Simulation summary

We ran r²SCAN on Hf3SiC (Cmcm) (-2.4% biaxial strain in the (001) plane) and found that its longest Hf bond length in the first coordination shell is 2.273 Å and its εzz (z normal to the (001) plane) is 1.599 %.

When TaCoGe (P4222) is calculated with GGA-PBEsol, the volume per atom is 15.7 Å^3/atom.

When Pb2Sr3Ba3SbGe3 (C2, #5) is calculated with SevenNet-0 (machine-learned potential), the Hill shear modulus is 11.70 GPa, the E_Hill is 31.01 GPa, the Voigt-Reuss-Hill Poisson ratio ν_VRH is 0.325, the vL (polycrystal) is 2.871 km/s, the polycrystalline shear wave velocity is 1.463 km/s and the elastic Debye temperature θD is 147.6 K.

We ran mBEEF on Sn6Ag2AuPd (P2, #3) (remark: doubtful: it includes the strain energy of another functional's geometry) and found that its formation enthalpy is -0.10 eV/atom.

When Ni5Co4Ru (P3m1, #156) is calculated with PBEsol+DMFT, the largest local d moment surviving at long times in the paramagnet is 1.021 Bohr magnetons, the maximum instantaneous local moment of a d shell is 1.688 Bohr magnetons and the quasiparticle mass enhancement is 2.190.

When ordered Ba1.5Sr0.5NiBiO6 (P-4m2, #115) is calculated with AM05, the DOS near EF (about ±0.4 eV) is 0.681 states/eV per atom.

When MnCN2 (P6_3/mmc, #194) is calculated with LDA (remark: not the ground state), the magnetic moment per atom is 1.23 Bohr magnetons per atom.

When Pb5Sn2Te7 (Immm) (Immm order with 43% unlike pairs) is calculated with r²SCAN, the volume per atom is 34.2 Å^3/atom.